We ran LAK on r2SCAN geometries on an In atom (neighbours O at 2.12, 2.26 and 2.49 Å; H at 1.88 Å; nearest metal Ga at 2.87 Å; 1.88 Å from the defect) with the most spin in its sphere at an O vacancy with one H 2.7 Å away (charge 0; as H on metal; the missing O was bonded to 1 In, 1 Ga and 1 Zn; the metals nearest to the vacant site are In at 2.0 Å, Zn at 2.1 Å, Zn at 2.3 Å, Zn at 3.1 Å and In at 3.2 Å) in am-InGaZnO₄ (remark: a learned potential made the glass; the structure isn't a minimum in HSE06; it may ionize in a larger cell; this form is never the stable one in HSE06) and found that its net s spin on the atom (in its PAW sphere) is 0.161 electrons, its net p spin on the atom (in its PAW sphere) is 0.067 electrons and its net d spin on the atom (in its PAW sphere) is -0.005 electrons. We ran DFT-r2SCAN on a Ga atom (neighbours O at 1.86, 1.87, 1.88 and 1.98 Å; H at 1.97 Å; nearest metal Ga at 2.91 Å; 1.97 Å from the defect) at an O vacancy holding one H (charge 0; as H on metal; the missing O was bonded to 3 Ga; nearest metals Ga at 1.5 Å, Ga at 1.7 Å, Ga at 2.7 Å, Ga at 2.8 Å and Ga at 3.4 Å) in am-Ga₂O₃ (remark: a learned potential made the glass; this form is never the stable one in HSE06) and found that its net s spin on the atom (in its PAW sphere) is 0.011 electrons, its net p spin on the atom (in its PAW sphere) is 0.012 electrons and its net d spin on the atom (in its PAW sphere) is 0.007 electrons.